First-principles data

PdPt6 (C2/m) by DFT-r2SCAN -> density of states within about 0.4 eV of the Fermi energy 1.464 states/eV per atom
HfTa5C6 (C2/m, no. 12), Mn incorporated on the Ta sublattice (site 3 of 3), 1 of 15 replaced by DFT-PBEsol -> density of states within about 0.4 eV of the Fermi energy 0.315 states/eV per atom, spin polarisation near the Fermi level 4.04 %, total magnetization of the cell 2.501 μ_B, maximum site-projected spin moment 2.326 μ_B
Au6AgSn (P-6m2, no. 187) by rev-vdW-DF2 -> density of states within about 0.4 eV of the Fermi energy 0.287 states/eV per atom
Ba5Sr4 (I4/mmm), neutral H interstitial, 27-atom cell by DFT-HSE06 -> density of states within about 0.4 eV of the Fermi energy 1.182 states/eV per atom